Calculated properties

Crystal	Space group	System	Functional	Remark	Maximum zone-center phonon frequency (no LO-TO splitting) [1/cm]
Ag$_2$HgGeSe$_3$Te	Cm	at 2 GPa	r²SCAN	without LO-TO splitting	281
AgBiOSe	P4/nmm	(110) biaxial strain, ε$_∥$ = +3%, ε$_⊥$ = 0	HSE06	without LO-TO splitting	400